At the GLLB-SC level, magnesia (space group Fm-3m) shows a harmonic average of the effective mass of holes over crystal directions of 0.798 mₑ.